Calculated properties

r2SCAN meta-GGA predicts that Na4Sn3S8 (C2/c) has an average Bader volume of Na of 10.3 Å³, an average Bader volume of Sn of 17.0 Å³ and an average Bader volume of S of 34.3 Å³.